The V_Cd–As_Te pair in zinc-blende cadmium(II) telluride (F-43m, cubic) (minimum-energy configuration at every charge state) was studied in DD-r2SCAN (remark: not checked against measurements), where its lowest principal value of the elastic dipole (positive if it expands the crystal) (charge -2, Fermi level at the valence band top) equals -9.4 eV, its middle principal value of the elastic dipole (positive if it expands the crystal) (charge -2, Fermi level at the valence band top) equals -7.9 eV and its highest principal value of the elastic dipole (positive if it expands the crystal) (charge -2, Fermi level at the valence band top) equals -7.9 eV.
The Ta_Hf–In_Hf pair in monoclinic hafnium dioxide (P21/c, monoclinic) (minimum-energy configuration at every charge state) was studied in HSEsol (remark: not checked against measurements), where its lowest principal value of the elastic dipole (positive if it expands the crystal) (charge 0) equals -2.8 eV, its middle principal value of the elastic dipole (positive if it expands the crystal) (charge 0) equals -2.0 eV and its highest principal value of the elastic dipole (positive if it expands the crystal) (charge 0) equals 0.5 eV.
Within HSE06, the point defect Si_i in theta-aluminium oxide (in the most stable geometry along its diffusion pathway) (remark: not checked against measurements) is found to have a lowest principal value of the elastic dipole (positive if it expands the crystal) (charge 0) of 6.8 eV, a middle principal value of the elastic dipole (positive if it expands the crystal) (charge 0) of 22.9 eV and a highest principal value of the elastic dipole (positive if it expands the crystal) (charge 0) of 46.6 eV.
The Zn_Sn–Sb_Sn pair in rutile tin(IV) oxide (minimum-energy configuration at every charge state) was studied in HSE06 (remark: the supercell may bias an open shell's anisotropy; not checked against measurements), where its lowest principal value of the elastic dipole (positive if it expands the crystal) (charge 0) equals -5.3 eV, its middle principal value of the elastic dipole (positive if it expands the crystal) (charge 0) equals -3.1 eV and its highest principal value of the elastic dipole (positive if it expands the crystal) (charge 0) equals 4.0 eV.
The In_Zn–Cu_Zn pair in wurtzite zinc monoxide (minimum-energy configuration at every charge state) was studied in HSE06 (remark: not checked against measurements), where its lowest principal value of the elastic dipole (positive if it expands the crystal) (charge +1, Fermi level at the valence band top) equals 4.8 eV, its middle principal value of the elastic dipole (positive if it expands the crystal) (charge +1, Fermi level at the valence band top) equals 7.7 eV and its highest principal value of the elastic dipole (positive if it expands the crystal) (charge +1, Fermi level at the valence band top) equals 9.8 eV.
The Mg_B–Be_B pair in boron nitride (F-43m, cubic) (minimum-energy configuration at every charge state) was studied in HSE06 (remark: not checked against measurements), where its lowest principal value of the elastic dipole (positive if it expands the crystal) (charge -1, Fermi level at the valence band top) equals 23.8 eV, its middle principal value of the elastic dipole (positive if it expands the crystal) (charge -1, Fermi level at the valence band top) equals 35.2 eV and its highest principal value of the elastic dipole (positive if it expands the crystal) (charge -1, Fermi level at the valence band top) equals 35.2 eV.
Si on Zr's site next to Si on Zr's site in monoclinic ZrO2 (P21/c) (in its lowest form at each charge) was studied in r2SCAN (remark: the supercell may bias an open shell's anisotropy; not checked against measurements), where its lowest principal value of the elastic dipole (positive if it expands the crystal) (charge +1, Fermi level at the valence band top) equals -24.9 eV, its middle principal value of the elastic dipole (positive if it expands the crystal) (charge +1, Fermi level at the valence band top) equals -7.6 eV and its highest principal value of the elastic dipole (positive if it expands the crystal) (charge +1, Fermi level at the valence band top) equals 1.0 eV.
Within RPBE, the point defect S_Ti in osbornite (titanium(III) nitride) (remark: not checked against measurements) is found to have a lowest principal value of the elastic dipole (positive if it expands the crystal) of 5.2 eV, a middle principal value of the elastic dipole (positive if it expands the crystal) of 5.2 eV and a highest principal value of the elastic dipole (positive if it expands the crystal) of 10.3 eV.